At the HSE06 level, CdP4 in P21/c shows a p-type Fermi surface complexity factor calculated with the HSE06 hybrid functional of 1.2, a HSE06 hole effective mass along the lightest direction of 0.15 m_e, a maximum effective mass of holes over all directions with the HSE06 hybrid functional of 0.76 m_e, a smallest HSE06 direct gap between the top two valence bands near the band edge of 0.59 eV, an assured hole Fermi surface complexity factor (HSE06) of 1.2 and an assured m*_DOS,h (HSE06) of 0.31 m_e.